First-principles data

Compound  Symmetry  System  Theory  Result
UCuSb2  P4/nmm  (100) surface, 6.4 Å film  optB86b-vdW+SOC  density of states within about 0.2 eV of the Fermi level 1.665 states/eV per atom; largest spin moment on one atom 1.892 μB; largest orbital moment on one atom, in size 2.804 μB
NaMg2InSe4  I-42m  -  HSE  volume 28.4 Å³/atom
A15 Mo3Sn  Pm-3n  Hf substituting for Mo, 1 in 24  r²SCAN  lattice constant a 5.109 Å; mean distance from the doped site to its 14 nearest neighbours 2.988 Å; change in volume per atom 0.923 %
tetragonal CsRb3Te2Cl8Br4  P-4m2, No. 115  -  r2SCAN+SOC  energy of mixing from Cs2TeCl4Br2 and Rb2TeCl4Br2 in the I4/mmm structure 0.879 meV/atom